DFT results

the Sr2Ge(100) (Pnma)/MoTe2(0001) (P6_3/mmc) interface was studied in r²SCAN+rVV10 with HSE06 band edges, where its valence-band offset (Sr2Ge minus MoTe2) equals 0.868 eV and its conduction-band offset (Sr2Ge minus MoTe2) equals 0.443 eV.

the AlAs(110) (F-43m)/Ba2ZnN2(101) (I4/mmm) interface, fit 3 was studied in r²SCAN+rVV10 with HSE06 band edges, where its valence-band offset (AlAs minus Ba2ZnN2) equals -1.11 eV and its conduction-band offset (AlAs minus Ba2ZnN2) equals -0.315 eV.

the La2O3(0001) (P-3m1)/HfO2(111) (Fm-3m) interface was studied in r²SCAN+rVV10 with HSE06 band edges, where its valence-band offset (La2O3 minus HfO2) equals 0.990 eV and its conduction-band offset (La2O3 minus HfO2) equals 0.832 eV.

the CaPtF6(01-12) (R-3)/HfO2(011) (Pbca) interface was studied in r²SCAN+rVV10 with HSE06 band edges, where its valence-band offset (CaPtF6 minus HfO2) equals -0.897 eV and its conduction-band offset (CaPtF6 minus HfO2) equals -2.26 eV.

the NiSi3P4(102) (I-42m)/ZrO2(001) (P4_2/nmc) interface, fit 3 was studied in r²SCAN+rVV10 with HSE06 band edges, where its valence-band offset (NiSi3P4 minus ZrO2) equals 3.88 eV and its conduction-band offset (NiSi3P4 minus ZrO2) equals -0.904 eV.

C2/m Ga2O3(100) on P4/nmm ThOTe(001) was studied in r²SCAN+rVV10 with HSE06 band edges, where its valence-band offset (Ga2O3 minus ThOTe) equals -2.49 eV and its conduction-band offset (Ga2O3 minus ThOTe) equals 1.14 eV.

Within r²SCAN+rVV10 with HSE06 band edges, F-43m BeSe(110) on I-42d CuGaS2(110) is found to have a valence-band offset (BeSe minus CuGaS2) of -0.475 eV and a conduction-band offset (BeSe minus CuGaS2) of 0.677 eV.

Within r²SCAN+rVV10 with HSE06 band edges, Pnma CaZrO3(010) on F-43m TiCoSb(100), fit 2 is found to have a valence-band offset (CaZrO3 minus TiCoSb) of -2.97 eV and a conduction-band offset (CaZrO3 minus TiCoSb) of 1.26 eV.

Within r²SCAN+rVV10 with HSE06 band edges, Fd-3m La2Hf2O7(110) on Cc Cu2GeSe3(010) is found to have a valence-band offset (La2Hf2O7 minus Cu2GeSe3) of -2.51 eV and a conduction-band offset (La2Hf2O7 minus Cu2GeSe3) of 2.91 eV.

Within r²SCAN+rVV10 with HSE06 band edges, the Ga2AsP(001) (P-4m2) [zincblende (100)]/La2Sn2O7(100) (Fd-3m) interface is found to have a valence-band offset (Ga2AsP minus La2Sn2O7) of 3.04 eV and a conduction-band offset (Ga2AsP minus La2Sn2O7) of 0.362 eV.

the PtGeSe(010) (Pca2_1)/InP(100) (F-43m) interface was studied in r²SCAN+rVV10 with HSE06 band edges, where its valence-band offset (PtGeSe minus InP) equals 0.0623 eV and its conduction-band offset (PtGeSe minus InP) equals -0.422 eV.

Within r²SCAN+rVV10 with HSE06 band edges, P42/mnm MgF2(110) on R3c Ag3AsS3(11-20) is found to have a valence-band offset (MgF2 minus Ag3AsS3) of -5.64 eV and a conduction-band offset (MgF2 minus Ag3AsS3) of 2.21 eV.

Within r²SCAN+rVV10 with HSE06 band edges, F-43m AlAs(100) on F-43m InAs(110) is found to have a valence-band offset (AlAs minus InAs) of -0.638 eV and a conduction-band offset (AlAs minus InAs) of 1.05 eV.

Within r²SCAN+rVV10 with HSE06 band edges, the CaZrO3(010) (Pnma)/ZrO2(001) (P4_2/nmc) interface is found to have a valence-band offset (CaZrO3 minus ZrO2) of 0.171 eV and a conduction-band offset (CaZrO3 minus ZrO2) of 0.112 eV.

Within r²SCAN+rVV10 with HSE06 band edges, the Nb2O5(100) (C2/c)/MoSe2(0001) (P6_3/mmc) interface is found to have a valence-band offset (Nb2O5 minus MoSe2) of -2.91 eV and a conduction-band offset (Nb2O5 minus MoSe2) of -0.200 eV.

the InSbS3(001) (Pnma)/InSb(111)A (F-43m) interface was studied in r²SCAN+rVV10 with HSE06 band edges, where its valence-band offset (InSbS3 minus InSb) equals -2.00 eV and its conduction-band offset (InSbS3 minus InSb) equals 0.0596 eV.

the CaS(100) (Fm-3m)/TlInS2(10-12) (P6_3/mmc) interface, fit 2 was studied in r²SCAN+rVV10 with HSE06 band edges, where its valence-band offset (CaS minus TlInS2) equals -0.444 eV and its conduction-band offset (CaS minus TlInS2) equals 2.17 eV.

Within r²SCAN+rVV10 with HSE06 band edges, P21/m HfSe3(001) on I-42d CuInSe2(103) is found to have a valence-band offset (HfSe3 minus CuInSe2) of -0.131 eV and a conduction-band offset (HfSe3 minus CuInSe2) of -0.0462 eV.

Within r²SCAN+rVV10 with HSE06 band edges, the BaAu2O4(100) (I4_1/a)/GaN(10-10) (P6_3mc) interface is found to have a valence-band offset (BaAu2O4 minus GaN) of -0.197 eV and a conduction-band offset (BaAu2O4 minus GaN) of -0.391 eV.

Within r²SCAN+rVV10 with HSE06 band edges, the AgGaS2(101) (I-42d)/Y3Al5O12(110) (Ia-3d) interface is found to have a valence-band offset (AgGaS2 minus Y3Al5O12) of 1.95 eV and a conduction-band offset (AgGaS2 minus Y3Al5O12) of -2.03 eV.

the CdZnTe2(112) (P-4m2) [zincblende (110)]/HfO2(110) (Fm-3m) interface was studied in r²SCAN+rVV10 with HSE06 band edges, where its valence-band offset (CdZnTe2 minus HfO2) equals 2.80 eV and its conduction-band offset (CdZnTe2 minus HfO2) equals -1.10 eV.

the BaTiO3(100) (P4mm)/La2O3(0001) (P-3m1) interface was studied in r²SCAN+rVV10 with HSE06 band edges, where its valence-band offset (BaTiO3 minus La2O3) equals -0.238 eV and its conduction-band offset (BaTiO3 minus La2O3) equals -2.23 eV.

Within r²SCAN+rVV10 with HSE06 band edges, the NdN(100) (Fm-3m)/MgBe2N2(0001) (P-3m1) interface (remark: 4f levels left out) is found to have a valence-band offset (NdN minus MgBe2N2) of 1.03 eV and a conduction-band offset (NdN minus MgBe2N2) of -3.90 eV.

Within r²SCAN+rVV10 with HSE06 band edges, the Ag3PO4(110) (P-43n)/HfO2(110) (Fm-3m) interface is found to have a valence-band offset (Ag3PO4 minus HfO2) of 0.321 eV and a conduction-band offset (Ag3PO4 minus HfO2) of -3.34 eV.

F-43m ScPtSb(110) on Pnnm InS(010), fit 2 was studied in r²SCAN+rVV10 with HSE06 band edges, where its valence-band offset (ScPtSb minus InS) equals 1.43 eV and its conduction-band offset (ScPtSb minus InS) equals 0.324 eV.

Within r²SCAN+rVV10 with HSE06 band edges, the MgO(100) (Fm-3m)/La4O4Se3(100) (Amm2) interface is found to have a valence-band offset (MgO minus La4O4Se3) of -1.62 eV and a conduction-band offset (MgO minus La4O4Se3) of 2.84 eV.

the MgCl2(0001) (P-3m1)/Li3N(10-10) (P6/mmm) interface was studied in r²SCAN+rVV10 with HSE06 band edges, where its valence-band offset (MgCl2 minus Li3N) equals -5.96 eV and its conduction-band offset (MgCl2 minus Li3N) equals -0.961 eV.

the Sr3SiO5(101) (P4/ncc)/BiO2(11-1) (C2/c) interface was studied in r²SCAN+rVV10 with HSE06 band edges, where its valence-band offset (Sr3SiO5 minus BiO2) equals 1.11 eV and its conduction-band offset (Sr3SiO5 minus BiO2) equals 4.41 eV.

the MoO3(100) (Pnma)/AlP(110) (F-43m) interface was studied in r²SCAN+rVV10 with HSE06 band edges, where its valence-band offset (MoO3 minus AlP) equals -2.02 eV and its conduction-band offset (MoO3 minus AlP) equals -1.09 eV.

Within r²SCAN+rVV10 with HSE06 band edges, the KCuO2(010) (Cmcm)/La2O3(0001) (P-3m1) interface is found to have a valence-band offset (KCuO2 minus La2O3) of 1.23 eV and a conduction-band offset (KCuO2 minus La2O3) of -1.10 eV.

Within r²SCAN+rVV10 with HSE06 band edges, the FeAs2(001) (Pnnm)/LaYO3(110) (Pnma) interface is found to have a valence-band offset (FeAs2 minus LaYO3) of 2.80 eV and a conduction-band offset (FeAs2 minus LaYO3) of -2.23 eV.

P42/mnm GeO2(101) on Immm CsS(010), fit 2 was studied in r²SCAN+rVV10 with HSE06 band edges, where its valence-band offset (GeO2 minus CsS) equals -1.94 eV and its conduction-band offset (GeO2 minus CsS) equals -0.897 eV.